We ran HISS on Pb6SSe5 [C2/m] (remark: doubtful) and found that its harmonic mean of the directional hole effective masses is 0.129 mₑ.
We ran TASK on rhombohedral Na₂CaSnCl₆ [R3] and found that its harmonic mean of the directional hole effective masses is 3.085 mₑ.
We ran SCAN+rVV10 on monoclinic ZrSn₂S₅Se [Cm] (remark: doubtful) and found that its harmonic mean of the directional hole effective masses is 0.412 mₑ.
We ran r²SCAN on tetragonal Ca₂PdH₄ [I4/mmm] and found that its harmonic mean of the directional hole effective masses is 0.807 mₑ.